Computed values

crystal & symmetry & system & functional & remark & result \\
\hline
monoclinic RbMnP2O7 & No. 14 & (1 0 0) surface plane, outermost layer O, subsurface PO and 2 O & r²SCAN+U & - & height of occupied surface states above the valence-band maximum (VBM) 0.61 eV; azimuthally averaged tensile surface stress 0.5 N/m \\
SrSnS2 & P21/c & (100) surface, ending in S over Sn and S & r²SCAN+rVV10 & - & height of occupied surface states above the valence-band maximum (VBM) 0.27 eV; azimuthally averaged tensile surface stress 0.3 N/m \\
monoclinic barium silver scandium selenide BaAgScSe3 & No. 11 & point defect Sc(Ba), in the growth that favours it most & r²SCAN+rVV10 with HSE06 band edges & - & defect formation energy of the +1 charge state for E_F at the valence band edge 1.12 eV; defect formation energy of the 0 charge state for E_F at the valence band edge 2.51 eV; defect formation energy of the -1 charge state for E_F at the valence band edge 4.24 eV \\
rhombohedral BaCo2(PO4)2 & No. 148 & (0001) surface plane, outermost layer Co, subsurface 3 O & r²SCAN+U & - & surface energy γ 0.98 J/m^2 \\
skippenite (Bi2TeSe2) & No. 166 & neutral point defect V(Te), Te-rich & r²SCAN+rVV10 & - & unrelaxed E_form 2.38 eV; ΔM_tot 0.0 μ_B \\
monoclinic Sr2SmSbO6 & No. 14 & point defect N(O), site 4e at 0.27 0.69 0.04 & r²SCAN with HSE06 band edges & - & number of unpaired spins in charge state +3 0.00; number of unpaired spins in charge state +2 1; number of unpaired spins in charge state +1 2; number of unpaired spins in charge state 0 1; number of unpaired spins in charge state -1 0.00 \\
orthorhombic calcium vanadium oxide CaV2O4 & No. 20 & (0 0 1) surface plane, outermost layer CaO, subsurface O, from the bulk band edges & r²SCAN+U & - & ionization potential (IP) 2.71 eV \\
La3Ni3Si7 & Amm2 & (100) surface, ending in LaNi2Si4 over La2NiSi3 & r2SCAN & - & vacuum work function 4.38 eV \\
trigonal Pb3Ga3Ge2SbO14 & No. 150 & V(Pb) migration, ion charge: 2, path: the easiest & HSE06 on a learned potential's paths & - & migration energy barrier 1.73 eV \\
ZrSiO4 & I41/amd & N on O's site & HSE06 & - & PL FWHM (300 K, electron capture, initial charge 0) 0.77 eV \\
orthorhombic uranium iron boride UFe2B6 & No. 71 & neutral point defect V(U), U-rich & r2SCAN & - & unrelaxed E_form 3.77 eV; ΔM_tot 2.6 μ_B \\
GeTeSe & P1 & - & r²SCAN+rVV10 & - & calculated spin-orbit-corrected direct band-gap energy 0.54 eV \\
glaserite-type Cs1.5Na0.5MoO4 & - & (01-11) surface plane, outermost layer half a plane of Cs, subsurface O, from the bulk band edges & HSE06 & - & electron affinity (EA) 0.04 eV \\
alpha-Al2O3 & R-3c & Y on Al's site next to a vacancy of Al & HSE06 & Y_Al–v_Al(+1) can rearrange into a lower defect; the host may rearrange around Y_Al–v_Al(+1); Y_Al–v_Al can rearrange into a lower defect & (+1/0) defect level above the top of the valence band 1.01 eV; (+1/0) defect level below the bottom of the conduction band 7.09 eV \\
monoclinic BiCdS2Br & No. 12 & point defect N(S), site 4i at 0.08 0 0.76, in the growth that favours it most & r²SCAN with HSE06 band edges & further charges may be stable & defect formation energy of the 0 charge state for E_F at the valence band edge 3.69 eV; defect formation energy of the -1 charge state for E_F at the valence band edge 4.02 eV \\
Sr2Sb & I4/mmm & neutral Sb vacancy, Sb-rich & r²SCAN+rVV10 & - & defect formation energy 4.28 eV \\